Task: estimate the HSE06 (partly with r2SCAN force constants) + T-matrix and Boltzmann transport result for a B_O center in bixbyite indium(III) oxide (charge +5, B relaxed off the site, like an interstitial beside a vacancy, no free-carrier scattering) (remark: the same calculation in r2SCAN missed its lab check on dopants that give free carriers; the defect's scattering is probably a little low; rough, as it's largely extrapolated to long waves).
Answer: kL (300 K, defect conc. 1e21 cm⁻³) 4.18 W/m·K

Task: estimate the HSE06 (partly with r2SCAN force constants) + T-matrix and Boltzmann transport result for a Zn_i center in 4H-silicon carbide (4H polytype, neutral, averaged over directions) (remark: the same calculation in r2SCAN missed its lab check; from a small supercell, whose images affect the defect strongly).
Answer: lattice thermal conductivity κL (300 K, 1e17 defects/cm³) 468 W/m·K, lattice thermal conductivity at 300 K for a defect concentration of 1 × 10¹⁸ cm⁻³ 446 W/m·K, lattice thermal conductivity κl (300 K, 1e19 defects/cm³) 343 W/m·K and lattice contribution to the thermal conductivity at 300 K with 1 × 10²⁰ defects per cm³ 162 W/m·K

Task: estimate the r2SCAN + T-matrix and Boltzmann transport result for a F_i center in corundum-type gallium(III) oxide (charge -1, no free-carrier scattering, 1e20 defects/cm³) (remark: this method missed its lab check on dopants that give free carriers; the defect's scattering is probably a little low).
Answer: lattice thermal conductivity perpendicular to the c axis at 300 K 14.9 W/m·K and lattice thermal conductivity along the c axis at 300 K 15.8 W/m·K

Q: What does PBEsol (partly with r2SCAN force constants) + T-matrix and Boltzmann transport give for a Ga_Sn center in rutile tin dioxide (No. 136) (charge +1, no free-carrier scattering, averaged over directions) (remark: the same calculation in r2SCAN missed its lab check on dopants that give free carriers; the defect's scattering is probably a little low)?
A: The lattice thermal conductivity κL (300 K, 1e17 defects/cm³) is 38.3 W/m·K, the lattice thermal conductivity at 300 K for a defect concentration of 1 × 10¹⁸ cm⁻³ is 38.1 W/m·K, the lattice thermal conductivity κl (300 K, 1e19 defects/cm³) is 36.1 W/m·K, the lattice contribution to the thermal conductivity at 300 K with 1 × 10²⁰ defects per cm³ is 25.9 W/m·K and the kL (300 K, defect conc. 1e21 cm⁻³) is 11.2 W/m·K.

Task: estimate the PBEsol (partly with r2SCAN force constants) + T-matrix and Boltzmann transport result for As on N's site in wurtzite InN (P63mc) (neutral, averaged over directions) (remark: the same calculation in r2SCAN missed its lab check; the host's gap nearly or wholly closes in this functional).
Answer: lattice thermal conductivity κL (300 K, 1e17 defects/cm³) 112 W/m·K, lattice thermal conductivity at 300 K for a defect concentration of 1 × 10¹⁸ cm⁻³ 109 W/m·K, lattice thermal conductivity κl (300 K, 1e19 defects/cm³) 93.1 W/m·K, lattice contribution to the thermal conductivity at 300 K with 1 × 10²⁰ defects per cm³ 53.2 W/m·K and kL (300 K, defect conc. 1e21 cm⁻³) 19.7 W/m·K

Task: estimate the r2SCAN + T-matrix and Boltzmann transport result for a Te_Ge center in germanium (Ge) (charge +1, 1 unpaired electron, no free-carrier scattering) (remark: this method missed its lab check on dopants that give free carriers; leaves out scattering by the defect's spin or reorientation; sensitive to a small gap between the defect's levels).
Answer: lattice thermal conductivity κL (300 K, 1e17 defects/cm³) 60.3 W/m·K, lattice thermal conductivity at 300 K for a defect concentration of 1 × 10¹⁸ cm⁻³ 59.7 W/m·K, lattice thermal conductivity κl (300 K, 1e19 defects/cm³) 55.0 W/m·K, lattice contribution to the thermal conductivity at 300 K with 1 × 10²⁰ defects per cm³ 37.8 W/m·K and kL (300 K, defect conc. 1e21 cm⁻³) 15.9 W/m·K

Task: estimate the r2SCAN + T-matrix and Boltzmann transport result for a H_P center in zinc-blende boron phosphide (No. 216) (charge -1, 1 unpaired electron, H relaxed off the site, no free-carrier scattering) (remark: this method missed its lab check on dopants that give free carriers; leaves out scattering by the defect's spin or reorientation).
Answer: lattice thermal conductivity κL (300 K, 1e17 defects/cm³) 471 W/m·K, lattice thermal conductivity at 300 K for a defect concentration of 1 × 10¹⁸ cm⁻³ 455 W/m·K, lattice thermal conductivity κl (300 K, 1e19 defects/cm³) 357 W/m·K and lattice contribution to the thermal conductivity at 300 K with 1 × 10²⁰ defects per cm³ 161 W/m·K

Task: estimate the HSE06 (partly with r2SCAN force constants) + T-matrix and Boltzmann transport result for a Se_O center in alpha-aluminum oxide (No. 167) (charge +4, Se relaxed off the site, like an interstitial beside a vacancy, no free-carrier scattering, averaged over directions) (remark: the same calculation in r2SCAN missed its lab check on dopants that give free carriers; the defect's scattering is probably a little low).
Answer: lattice thermal conductivity κL (300 K, 1e17 defects/cm³) 37.3 W/m·K, lattice thermal conductivity at 300 K for a defect concentration of 1 × 10¹⁸ cm⁻³ 36.9 W/m·K, lattice thermal conductivity κl (300 K, 1e19 defects/cm³) 33.9 W/m·K, lattice contribution to the thermal conductivity at 300 K with 1 × 10²⁰ defects per cm³ 22.0 W/m·K and kL (300 K, defect conc. 1e21 cm⁻³) 9.75 W/m·K

Task: estimate the HSE06 (partly with r2SCAN force constants) + T-matrix and Boltzmann transport result for a La_Ga center in gallium nitride (GaN) (charge +1, 1 unpaired electron, no free-carrier scattering, averaged over directions) (remark: the same calculation in r2SCAN missed its lab check on dopants that give free carriers; the defect's scattering is probably a little low; leaves out scattering by the defect's spin or reorientation; rough, as it's largely extrapolated to long waves; rough, as its electronic state depends on the k-points).
Answer: kL (300 K, defect conc. 1e21 cm⁻³) 21.4 W/m·K

Q: What does HSE06 (partly with r2SCAN force constants) + T-matrix and Boltzmann transport give for a Ni_i center in indium phosphide (InP) (charge +1, 1 unpaired electron, no free-carrier scattering) (remark: the same calculation in r2SCAN missed its lab check on dopants that give free carriers; the defect's scattering is probably a little low; leaves out scattering by the defect's spin or reorientation; from a small supercell, whose images affect the defect strongly)?
A: The lattice thermal conductivity κL (300 K, 1e17 defects/cm³) is 71.2 W/m·K, the lattice thermal conductivity at 300 K for a defect concentration of 1 × 10¹⁸ cm⁻³ is 67.5 W/m·K, the lattice thermal conductivity κl (300 K, 1e19 defects/cm³) is 51.0 W/m·K, the lattice contribution to the thermal conductivity at 300 K with 1 × 10²⁰ defects per cm³ is 26.4 W/m·K and the kL (300 K, defect conc. 1e21 cm⁻³) is 12.3 W/m·K.

Q: What does r2SCAN + T-matrix and Boltzmann transport give for a Ce_In center in indium gallium zinc oxide (ZnInGaO4) (No. 160) (ordered model, charge +1, no free-carrier scattering, 1e20 defects/cm³, averaged over directions) (remark: this method missed its lab check on dopants that give free carriers; the defect's scattering is probably a little low; the real, disordered material conducts heat much less well)?
A: The lattice thermal conductivity at 300 K with a boundary scattering length of 20 nm is 5.37 W/m·K, the lattice thermal conductivity at 300 K with a boundary scattering length of 100 nm is 9.42 W/m·K and the lattice thermal conductivity at 300 K with a boundary scattering length of 1000 nm is 15.7 W/m·K.

Task: estimate the r2SCAN + T-matrix and Boltzmann transport result for an Au_Si center in zinc-blende GeSi (ordered model, charge +1, no free-carrier scattering) (remark: this method missed its lab check on dopants that give free carriers; rough, as its electronic state depends on the k-points; the real, disordered material conducts heat much less well; sensitive to a small gap between the defect's levels).
Answer: lattice thermal conductivity κL (300 K, 1e17 defects/cm³) 121 W/m·K, lattice thermal conductivity at 300 K for a defect concentration of 1 × 10¹⁸ cm⁻³ 96.6 W/m·K, lattice thermal conductivity κl (300 K, 1e19 defects/cm³) 56.8 W/m·K and lattice contribution to the thermal conductivity at 300 K with 1 × 10²⁰ defects per cm³ 18.8 W/m·K

Task: estimate the PBEsol (partly with r2SCAN force constants) + T-matrix and Boltzmann transport result for an Al_i center in magnesium oxide (MgO) (charge +1, no free-carrier scattering, 1e20 defects/cm³) (remark: the same calculation in r2SCAN missed its lab check on dopants that give free carriers; the defect's scattering is probably a little low).
Answer: κ_lat at 300 K with defect-induced IFC changes alone (defect mass set to zero) 30.0 W/m·K

Q: What does HSE06 (partly with r2SCAN force constants) + T-matrix and Boltzmann transport give for a Zn_i center in zinc-blende aluminum phosphide (charge +2, no free-carrier scattering) (remark: the same calculation in r2SCAN missed its lab check on dopants that give free carriers; the defect's scattering is probably a little low)?
A: The lattice thermal conductivity κL (300 K, 1e17 defects/cm³) is 105 W/m·K, the lattice thermal conductivity at 300 K for a defect concentration of 1 × 10¹⁸ cm⁻³ is 103 W/m·K, the lattice thermal conductivity κl (300 K, 1e19 defects/cm³) is 85.3 W/m·K, the lattice contribution to the thermal conductivity at 300 K with 1 × 10²⁰ defects per cm³ is 43.6 W/m·K and the kL (300 K, defect conc. 1e21 cm⁻³) is 16.1 W/m·K.

Task: estimate the HSE06 (partly with r2SCAN force constants) + T-matrix and Boltzmann transport result for a Zn_C center in diamond (carbon) (neutral, 2 unpaired electrons) (remark: the same calculation in r2SCAN missed its lab check; leaves out scattering by the defect's spin or reorientation; rough, as it's largely extrapolated to long waves; rough, as its spin state depends on the k-points).
Answer: kL (300 K, defect conc. 1e21 cm⁻³) 78.7 W/m·K

Q: What does PBEsol (partly with r2SCAN force constants) + T-matrix and Boltzmann transport give for a Pt_Zn center in zinc oxide (ZnO) (charge -1, 1 unpaired electron, Pt relaxed off the site, no free-carrier scattering, 1e20 defects/cm³, averaged over directions) (remark: the same calculation in r2SCAN missed its lab check on dopants that give free carriers; the defect's scattering is probably a little low; leaves out scattering by the defect's spin or reorientation)?
A: The phonon thermal conductivity at 300 K with defect-induced force-constant changes but no mass difference is 24.1 W/m·K.

Task: estimate the r2SCAN + T-matrix and Boltzmann transport result for Na on Al's site in AlSb (F-43m) (charge -2, no free-carrier scattering, 1e20 defects/cm³) (remark: this method missed its lab check on dopants that give free carriers; the defect's scattering is probably a little low).
Answer: lattice thermal conductivity at 300 K with a boundary scattering length of 20 nm 3.85 W/m·K, lattice thermal conductivity at 300 K with a boundary scattering length of 100 nm 7.01 W/m·K and lattice thermal conductivity at 300 K with a boundary scattering length of 1000 nm 10.9 W/m·K

Q: What does r2SCAN + T-matrix and Boltzmann transport give for Fe on B's site in BN (F-43m) (charge -1, 4 unpaired electrons, no free-carrier scattering, 1e20 defects/cm³) (remark: this method missed its lab check on dopants that give free carriers; the defect's scattering is probably a little low; leaves out scattering by the defect's spin or reorientation)?
A: The phonon thermal conductivity at 300 K with defect-induced force-constant changes but no mass difference is 404 W/m·K.

Q: What does HSE06 (partly with r2SCAN force constants) + T-matrix and Boltzmann transport give for C on Zn's site in ZnTe (F-43m) (neutral) (remark: the same calculation in r2SCAN missed its lab check; from a small supercell, whose images affect the defect strongly)?
A: The lattice thermal conductivity κL (300 K, 1e17 defects/cm³) is 17.9 W/m·K, the lattice thermal conductivity at 300 K for a defect concentration of 1 × 10¹⁸ cm⁻³ is 17.7 W/m·K, the lattice thermal conductivity κl (300 K, 1e19 defects/cm³) is 15.8 W/m·K, the lattice contribution to the thermal conductivity at 300 K with 1 × 10²⁰ defects per cm³ is 9.44 W/m·K and the kL (300 K, defect conc. 1e21 cm⁻³) is 3.35 W/m·K.

Q: What does r2SCAN + T-matrix and Boltzmann transport give for a Cl_As center in cubic boron arsenide (No. 216) (charge +2, no free-carrier scattering, 1e20 defects/cm³) (remark: this method missed its lab check on dopants that give free carriers; rough, as an atom is too loosely held to be harmonic)?
A: The lattice thermal conductivity at 300 K with a boundary scattering length of 20 nm is 17.9 W/m·K, the lattice thermal conductivity at 300 K with a boundary scattering length of 100 nm is 42.7 W/m·K and the lattice thermal conductivity at 300 K with a boundary scattering length of 1000 nm is 66.2 W/m·K.

Task: estimate the r2SCAN + T-matrix and Boltzmann transport result for a B_i center in silicon (Si) (charge -1, no free-carrier scattering, 1e20 defects/cm³) (remark: this method missed its lab check on dopants that give free carriers; rough, as its electronic state depends on the k-points).
Answer: κ_lat at 300 K with defect-induced IFC changes alone (defect mass set to zero) 74.0 W/m·K

Task: estimate the HSE06 (partly with r2SCAN force constants) + T-matrix and Boltzmann transport result for a W_Al center in aluminum nitride (AlN) (charge +2, 1 unpaired electron, no free-carrier scattering, averaged over directions) (remark: the same calculation in r2SCAN missed its lab check on dopants that give free carriers; the defect's scattering is probably a little low; leaves out scattering by the defect's spin or reorientation; from a small supercell, whose images affect the defect strongly; the force constants are rough).
Answer: lattice thermal conductivity κL (300 K, 1e17 defects/cm³) 336 W/m·K, lattice thermal conductivity at 300 K for a defect concentration of 1 × 10¹⁸ cm⁻³ 311 W/m·K, lattice thermal conductivity κl (300 K, 1e19 defects/cm³) 225 W/m·K and lattice contribution to the thermal conductivity at 300 K with 1 × 10²⁰ defects per cm³ 90.8 W/m·K

Q: What does HSE06 (partly with r2SCAN force constants) + T-matrix and Boltzmann transport give for a P_i center in beta-silicon nitride (charge +2, 1 unpaired electron, no free-carrier scattering, 1e20 defects/cm³) (remark: the same calculation in r2SCAN missed its lab check on dopants that give free carriers; the defect's scattering is probably a little low; leaves out scattering by the defect's spin or reorientation; this method makes the pure crystal's conductivity far too high)?
A: The lattice thermal conductivity perpendicular to the c axis at 300 K is 77.6 W/m·K and the lattice thermal conductivity along the c axis at 300 K is 151 W/m·K.

Q: What does r2SCAN + T-matrix and Boltzmann transport give for a Cd_In center in indium arsenide (InAs) (charge -1, no free-carrier scattering, 1e20 defects/cm³) (remark: this method missed its lab check on dopants that give free carriers; the host's gap nearly or wholly closes in this functional)?
A: The phonon thermal conductivity at 300 K with the defect's mass mismatch but unchanged force constants is 24.2 W/m·K.

Task: estimate the PBEsol (partly with r2SCAN force constants) + T-matrix and Boltzmann transport result for a B_i center in wurtzite beryllium oxide (charge +3, no free-carrier scattering, 1e20 defects/cm³, averaged over directions) (remark: the same calculation in r2SCAN missed its lab check on dopants that give free carriers; the defect's scattering is probably a little low).
Answer: lattice thermal conductivity at 300 K with a boundary scattering length of 20 nm 38.1 W/m·K, lattice thermal conductivity at 300 K with a boundary scattering length of 100 nm 73.5 W/m·K and lattice thermal conductivity at 300 K with a boundary scattering length of 1000 nm 116 W/m·K